Calculated properties

When the complex formed by a silicon vacancy and an interstitial hydrogen atom in low quartz (silica) is calculated with r²SCAN, the transition level above valence band (+1/0) is 1.46 eV.
When zirconium substituting for praseodymium in praseodymium indate in Pnma is calculated with r2SCAN with HSE06 band edges (remark: 4f levels left out), the transition level above valence band (+1/0) is 4.19 eV and the transition level below conduction band (+1/0) is 0.01 eV.